formula  symmetry  method  DOS at E_F [per eV per atom]
AlAu4Ag4  No. 139  r²SCAN  0.27
Cu4Zr3Si2  No. 189  r²SCAN  0.37
NiCoP6  No. 12  r²SCAN  0.46
PdLa2Ge  No. 11  r²SCAN  0.37
Sr6Zn5Ga  Cmmm  r²SCAN  0.66
Hf3GeAs2  Immm  r²SCAN  0.40
AlAgMgSc  No. 216  r²SCAN  0.35
Ga2Pt9Sc  No. 123  r²SCAN  0.65